DFT results

When a pair of neutral Ca and Tc atoms in vacuum (lowest electronic state found, unrestricted calculation) is calculated with scalar-relativistic r2SCAN, the net number of unpaired electrons at 1.2 Å is 1, the net number of unpaired electrons at 1.3 Å is 1, the net number of unpaired electrons at 1.4 Å is 1, the net number of unpaired electrons at 1.5 Å is 1, the net number of unpaired electrons at 1.6 Å is 1 and the net number of unpaired electrons at 1.8 Å is 3.

We ran scalar-relativistic MP2 on a pair of neutral V and Os atoms in vacuum (lowest electronic state found, unrestricted calculation) (remark: less sure, as one determinant describes the pair poorly; unlike r2SCAN's) and found that its net number of unpaired electrons at 1.8 Å is 3.

We ran scalar-relativistic r2SCAN on a pair of neutral Zr and Rh atoms in vacuum (lowest electronic state found, unrestricted calculation) and found that its net number of unpaired electrons at 0.8 Å is 1, its net number of unpaired electrons at 0.9 Å is 1, its net number of unpaired electrons at 1 Å is 1, its net number of unpaired electrons at 1.1 Å is 1, its net number of unpaired electrons at 1.2 Å is 1 and its net number of unpaired electrons at 1.3 Å is 1.

We ran scalar-relativistic r2SCAN on an isolated pair of neutral Be and Br atoms (lowest electronic state found, spin-unrestricted) and found that its net number of unpaired electrons at 0.8 Å is 1, its net number of unpaired electrons at 0.9 Å is 1, its net number of unpaired electrons at 1 Å is 1, its net number of unpaired electrons at 1.1 Å is 1, its net number of unpaired electrons at 1.2 Å is 1 and its net number of unpaired electrons at 1.3 Å is 1.

We ran scalar-relativistic ωB97M-V on a pair of neutral Ta and W atoms in vacuum (lowest electronic state found, unrestricted calculation) (remark: unlike r2SCAN's) and found that its net number of unpaired electrons at 0.45 Å is 3, its net number of unpaired electrons at 0.5 Å is 3 and its net number of unpaired electrons at 2 Å is 3.

When a pair of neutral Sc and Fe atoms in vacuum (lowest electronic state found, unrestricted calculation) is calculated with scalar-relativistic r2SCAN, the net number of unpaired electrons at 1.2 Å is 1, the net number of unpaired electrons at 1.3 Å is 1, the net number of unpaired electrons at 1.4 Å is 1 and the net number of unpaired electrons at 1.5 Å is 1.

When an isolated pair of neutral C and Kr atoms (lowest electronic state found, spin-unrestricted) is calculated with scalar-relativistic r2SCAN, the net number of unpaired electrons at 0.125 Å is 2, the net number of unpaired electrons at 0.15 Å is 2, the net number of unpaired electrons at 0.2 Å is 0.00, the net number of unpaired electrons at 0.25 Å is 0.00, the net number of unpaired electrons at 0.3 Å is 2 and the net number of unpaired electrons at 0.35 Å is 4.

When a pair of neutral Mg and Pb atoms in vacuum (lowest electronic state found, unrestricted calculation) is calculated with scalar-relativistic Hartree-Fock (remark: unlike r2SCAN's), the net number of unpaired electrons at 0.25 Å is 2 and the net number of unpaired electrons at 0.9 Å is 2.

We ran scalar-relativistic Hartree-Fock on a pair of neutral Lu and W atoms in vacuum (lowest electronic state found, unrestricted calculation) (remark: unlike r2SCAN's) and found that its net number of unpaired electrons at 0.45 Å is 3, its net number of unpaired electrons at 1.6 Å is 3, its net number of unpaired electrons at 2 Å is 5 and its net number of unpaired electrons at 2.2 Å is 5.

We ran scalar-relativistic PBE0 on the isolated neutral Bi–Bi diatomic system (lowest electronic state found, unrestricted calculation) (remark: unlike r2SCAN's) and found that its net number of unpaired electrons at 0.7 Å is 4.

We ran scalar-relativistic Hartree-Fock on an isolated pair of neutral O and Xe atoms (lowest electronic state found, spin-unrestricted) (remark: unlike r2SCAN's) and found that its net number of unpaired electrons at 2 Å is 2.

We ran scalar-relativistic LDA on a pair of neutral Al and La atoms in vacuum (lowest electronic state found, unrestricted calculation) (remark: unlike r2SCAN's) and found that its net number of unpaired electrons at 0.25 Å is 4 and its net number of unpaired electrons at 0.7 Å is 2.